First-principles data

| crystal | space group | system | theory | remark | CBM effective mass [m_0] |
|---|---|---|---|---|---|
| cubic ordered RbMg0.5Cd0.5F3 | Fm-3m | +1% biaxial strain in the (001) plane | PBEsol+D3 | - | 0.50 |
| rhombohedral ordered Cd0.6Zn0.4Se0.4Te0.6 | R3m | +2.25% shear strain between [1-100] and [0001] | r2SCAN | - | 0.10 |
| trigonal Ge1 O6 Ta1 Y1 | P312 | -3% biaxial strain in the (0001) plane | N12 | doubtful | 0.84 |
| monoclinic ordered CuIn0.5Al0.5O2 | P2/m | +1% biaxial strain in the (100) plane, other dimensions held | PBEsol | - | 0.54 |
| rhombohedral Al3 O7 P1 | R3m | - | rSCAN | - | 0.44 |
| cubic Ag1 Al1 Cl6 Fr1 K1 | F-43m | - | SCAN | - | 0.33 |
| orthorhombic N2 O1 S1 Sb2 Th4 | C222 | on the lattice of Th4N2Bi2SO | PBEsol | doubtful: the gap is so narrow that the bands may be inverted | 0.21 |
| rhombohedral Cl1 H1 Li2 | R-3m | - | SCAN | - | 0.48 |
| trigonal Bi2 Ge2 S5 | P-3m1 | - | optPBE-vdW | - | 0.23 |
| monoclinic Ge1 O2 Sr2 Te2 | C2/m | at 1.5 GPa | MGGAC | - | 1.39 |
| triclinic C2H18CdN2O12S2 | P-1 | at 1 GPa | r²SCAN+D3(BJ) | - | 0.83 |
| monoclinic C18H8N4S2 | C2/m | - | r²SCAN+D3(BJ) | - | 1.73 |